| crystal | symmetry | theory | bulk modulus [GPa] |
|---|---|---|---|
| monoclinic Al3Ga3Au2Ir2 | Pm, monoclinic | PET-MAD-S 1.6 (machine-learned potential) | 134 |
| trigonal PbSi5C6 | P3m1, trigonal | GGA-PBEsol | 192 |